Computed values

Cr3LaSn (No. 129)
functional: r2SCAN meta-GGA
V/N: 21.1 Å³/atom

BiRuSiO5 (C2/c)
functional: r2SCAN meta-GGA
magnetization M: 0.00 μ_B/atom

Cu2Mo2O5 (No. 10)
functional: r2SCAN meta-GGA
V/N: 12.6 Å³/atom

FeMn2O6Ru (No. 146)
functional: r²SCAN+U
bulk elastic modulus: 161 GPa

AlIrS5Sr2 (No. 14)
functional: r2SCAN meta-GGA
V/N: 24.1 Å³/atom

GaO8V4 (No. 5)
functional: r2SCAN meta-GGA
density ρ: 4.76 g/cm^3
cohesive energy per atom: 5.79 eV/atom

O6ScTi3 (No. 189)
functional: r²SCAN+U
V/N: 11.1 Å³/atom

MgSb2Si (No. 122), (116) facet
functional: r2SCAN meta-GGA
specific surface energy: 0.58 J m⁻²

Br3Sc2 (No. 12)
functional: r2SCAN meta-GGA
V/N: 29.6 Å³/atom

CdCs2I6Sr (No. 164), (10-10) facet
functional: r²SCAN+rVV10
specific surface energy: 0.13 J m⁻²

Fe2Mn5S8 (No. 139)
functional: r2SCAN meta-GGA
remark: the magnetic order is undecided
maximum local magnetic moment: 4.24 μ_B
saturation magnetic polarisation J_s: 0.58 T
abs((N_↑ − N_↓)/(N_↑ + N_↓)) at E_F: 97 %
energy by which FM order is favored over the best competing order: -73 meV per magnetic atom

Cr2Mo2N3 (No. 164)
functional: r2SCAN meta-GGA
bulk elastic modulus: 289 GPa

manganese tetraborate (No. 31), double counting: following, bands: pbesol, kelvin: 600
functional: PBEsol+DMFT at 600 K
magnetic-ion contribution to the states at the poorer edge of the DMFT gap (0 if there is no gap or a wide band sets it): 21 %

Hf3MnTe4 (No. 164), without spin polarization
functional: r²SCAN+rVV10
E_form: -0.36 eV/atom

CuGaNi6 (No. 123), double counting: fixed, bands: pbesol, kelvin: 600
functional: PBEsol+DMFT at 600 K with a fixed double counting
magnetic-ion contribution to the states at the poorer edge of the DMFT gap (0 if there is no gap or a wide band sets it): 0.00 %

Fe8Mn3O16 (No. 3)
functional: r²SCAN+U
density ρ: 4.87 g/cm^3
decomposition energy ΔE_d (compound minus competing phases): 46 meV/atom